First-principles data

4H-SiC (P63mc, hexagonal), point defect O_C, 4H polytype, hexagonal (h) C site, charge +2, no free-carrier scattering, 1e20 defects/cm³, 300 K, relaxation-time approximation; HSE06 (partly with r²SCAN force constants) + T-matrix and Boltzmann transport (remark: the same calculation in r2SCAN missed its lab check on dopants that give free carriers; the defect's scattering is probably a little low); 50% accumulation frequency of the lattice thermal conductivity: 3.3 THz; phonon MFP at 50% thermal conductivity accumulation: 1000 nm
wurtzite GaN (P63mc), B on N's site, charge +4, B relaxed off the site, like an interstitial beside a vacancy, no free-carrier scattering, 1e20 defects/cm³, 300 K, relaxation-time approximation; r²SCAN + T-matrix and Boltzmann transport (remark: this method missed its lab check on dopants that give free carriers; the defect's scattering is probably a little low; rough, as a distortion around the defect is nearly unstable); 50% accumulation frequency of the lattice thermal conductivity: 1.3 THz; phonon MFP at 50% thermal conductivity accumulation: 1400 nm